According to binary-encounter-Bethe (BEB) theory on Hartree-Fock orbitals with an ωB97M-V threshold, gaseous InCl2(hmds) (name: (bis(trimethylsilyl)amido)dichloroindium) (remark: not checked against measurements) has an electron energy at the peak of the ionization cross section of 74 eV.